Calculations on a vacant N site complexed with Mg on the Ga site in GaN (charge +1, spin 1/2, about Cs symmetry, nucleus: Ga with 4 N at 1.93 to 2.00 Å, 5.29 Å from the atom with the most spin, mean of 2 alike) with r2SCAN on HSE06 geometries (remark: this charge is never the stable one; rough, as it's sensitive to the k-mesh; the isotropic part lacks core polarization; in a test radical the isotropic part was over 25% off the all-electron value) yield an A_iso(⁶⁹Ga) of 18.9 MHz and an axial hyperfine coupling constant b of ⁶⁹Ga (with A∥ = a + 2b) of 1.74 MHz.
With PBEsol on HSE06 geometries, we obtain for Cu on Ga's site in β-Ga2O3 (C2/m) (charge +1, spin 3/2, on the Ga site with 6 O at a mean 2.00 Å, about Cs symmetry, nucleus: Ga with 4 O at 1.81 to 1.93 Å, 3.48 Å from the atom with the most spin, mean of 2 alike) (remark: not a gapped ground state in this method; the isotropic part lacks core polarization) an A_iso(⁶⁹Ga) of -15.1 MHz and an axial hyperfine coupling constant b of ⁶⁹Ga (with A∥ = a + 2b) of 0.50 MHz.
With PBEsol on HSE06 geometries, we obtain for a vacancy of In next to a vacancy of O in InGaZnO4 (P2/m) (Ga and Zn ordered in rows, charge 0, spin 1/2, on the In site with 6 O at a mean 2.19 Å and the O site with 3 In and 1 Zn at a mean 2.12 Å, about Cs symmetry, nucleus: Ga with 5 O at 1.87 to 2.17 Å, 4.81 Å from the atom with the most spin, mean of 2 alike) (remark: the isotropic part lacks core polarization) an A_iso(⁶⁹Ga) of -10.7 MHz and an axial hyperfine coupling constant b of ⁶⁹Ga (with A∥ = a + 2b) of 0.44 MHz.